Simulation summary

compound & symmetry & system & theory & heat of formation [eV atom⁻¹] \\
\hline
monoclinic Hf1 O4 Rb2 & C2/c, #15 & no spin & r²SCAN & -2.3 \\